Compound	Symmetry	Case	Theory	Result
trigonal HfS2	P-3m1	1T, tensile strain along [10-10] with all other stresses allowed to relax	r2SCAN+rVV10	gap between the layers (at 0% tensile strain) 3.000 Å; gap between the layers (at 1% tensile strain) 3.002 Å; gap between the layers (at 2.5% tensile strain) 3.004 Å; gap between the layers (at 5% tensile strain) 3.010 Å; gap between the layers (at 7.5% tensile strain) 3.010 Å; gap between the layers (at 10% tensile strain) 3.005 Å
C	P63/mmc	graphitic structure, in tension along [0001], other stresses relaxed	r2SCAN+rVV10	gap between the layers (at 12.5% tensile strain) 3.750 Å; gap between the layers (at 15% tensile strain) 3.833 Å; gap between the layers (at 17.5% tensile strain) 3.917 Å; gap between the layers (at 20% tensile strain) 4.000 Å; gap between the layers (at 22.5% tensile strain) 4.083 Å